Simulation summary

clean m-HfO₂(1̄11), etch step *HfCl + HCl(g) → *HfCl-Cl + H (on 1 O) (HCl splitting its H-Cl bond; once the site has reacted with 1 HCl), cell area 1.31 nm²; r2SCAN+rVV10 (remark: the saddle covers only a later part of the step); Hf-Cl separation at the saddle point (bond formed in the reaction): 2.75 Å; chlorine-hydrogen distance in the transition-state geometry, for the bond that breaks: 2.20 Å; lower limit of the imaginary vibrational frequency at the transition state: 33 cm⁻¹